HSE06 + SOC predicts that n-type carriers in O<sub>2</sub>ScTeY in P2<sub>1</sub>/m, no. 11 has a Seebeck coefficient at 900 K (doping 1e+18 per cm³) of -653 μV/K, a Seebeck coefficient at 900 K (doping 1e+19 per cm³) of -456 μV/K, a Seebeck coefficient at 900 K (doping 1e+20 per cm³) of -263 μV/K and a Seebeck coefficient at 900 K (doping 1e+21 per cm³) of -108 μV/K.
HSE06 + SOC predicts that n-type carriers in PS<sub>2</sub>ScSe<sub>2</sub> in P-1, no. 2 has a Seebeck coefficient at 900 K (doping 1e+18 per cm³) of -660 μV/K, a Seebeck coefficient at 900 K (doping 1e+19 per cm³) of -462 μV/K, a Seebeck coefficient at 900 K (doping 1e+20 per cm³) of -266 μV/K and a Seebeck coefficient at 900 K (doping 1e+21 per cm³) of -89 μV/K.
HSE06 + SOC predicts that n-type carriers in Al<sub>17</sub>N<sub>3</sub>O<sub>21</sub> in P1, no. 1 has a Seebeck coefficient at 900 K (doping 1e+18 per cm³) of -514 μV/K, a Seebeck coefficient at 900 K (doping 1e+19 per cm³) of -318 μV/K and a Seebeck coefficient at 900 K (doping 1e+20 per cm³) of -140 μV/K.
r2SCAN + SOC predicts that free holes in titanium monosulphide in P-6m2, no. 187 (remark: The undoped crystal's own electrons and holes change the coefficient by 10 μV/K or more up to 10²⁰ per cm³ at 300 K, up to 10²¹ at 600 K and up to 10²¹ at 900 K, and the second set's often at heavier doping and lower temperature too. Those values hang on the overlap, and on giving electrons and holes the same relaxation time. r2SCAN can close a real gap. HSE06 gives these bands no gap) has a Seebeck coefficient at 900 K (doping 1e+18 per cm³) of 32 μV/K, a Seebeck coefficient at 900 K (doping 1e+19 per cm³) of 33 μV/K, a Seebeck coefficient at 900 K (doping 1e+20 per cm³) of 37 μV/K and a Seebeck coefficient at 900 K (doping 1e+21 per cm³) of 67 μV/K.
HSE06 + SOC predicts that n-type carriers in cubic boron monoarsenide in F-43m, no. 216 has a Seebeck coefficient at 900 K (doping 1e+18 per cm³) of -660 μV/K, a Seebeck coefficient at 900 K (doping 1e+19 per cm³) of -462 μV/K, a Seebeck coefficient at 900 K (doping 1e+20 per cm³) of -269 μV/K and a Seebeck coefficient at 900 K (doping 1e+21 per cm³) of -112 μV/K.
r2SCAN + SOC gives n-type carriers in AsInSeZn in R3m, no. 160 (remark: The undoped crystal's own electrons and holes change the coefficient by 10 μV/K or more up to 10¹⁸ per cm³ at 900 K, and the second set's often at heavier doping and lower temperature too. Those values hang on the gap, and on giving electrons and holes the same relaxation time. r2SCAN usually makes a gap too narrow. HSE06 gives these bands a gap of 0.90 eV) a Seebeck coefficient at 900 K (doping 1e+18 per cm³) of -282 μV/K and a Seebeck coefficient at 900 K (doping 1e+19 per cm³) of -149 μV/K.
r2SCAN + SOC predicts that free holes in HgTe<sub>2</sub>Zn in I-42d, no. 122 (remark: The undoped crystal's own electrons and holes change the coefficient by 10 μV/K or more up to 10¹⁸ per cm³ at 600 K and up to 10¹⁹ at 900 K, and the second set's often at heavier doping and lower temperature too. Those values, of which some even have their sign reversed, hang on the gap, and on giving electrons and holes the same relaxation time. r2SCAN usually makes a gap too narrow. HSE06 gives these bands a gap of 0.79 eV) has a Seebeck coefficient at 900 K (doping 1e+18 per cm³) of -71 μV/K, a Seebeck coefficient at 900 K (doping 1e+19 per cm³) of 338 μV/K, a Seebeck coefficient at 900 K (doping 1e+20 per cm³) of 211 μV/K and a Seebeck coefficient at 900 K (doping 1e+21 per cm³) of 83 μV/K.
r2SCAN + SOC gives free holes in As<sub>2</sub>BiS<sub>4</sub> in P1, no. 1 (remark: The undoped crystal's own electrons and holes change the coefficient by 10 μV/K or more up to 10¹⁸ per cm³ at 900 K, and the second set's often at heavier doping and lower temperature too. Those values hang on the gap, and on giving electrons and holes the same relaxation time. r2SCAN usually makes a gap too narrow. HSE06 gives these bands a gap of 1.36 eV) a Seebeck coefficient at 900 K (doping 1e+18 per cm³) of 284 μV/K, a Seebeck coefficient at 900 K (doping 1e+19 per cm³) of 517 μV/K, a Seebeck coefficient at 900 K (doping 1e+20 per cm³) of 329 μV/K and a Seebeck coefficient at 900 K (doping 1e+21 per cm³) of 138 μV/K.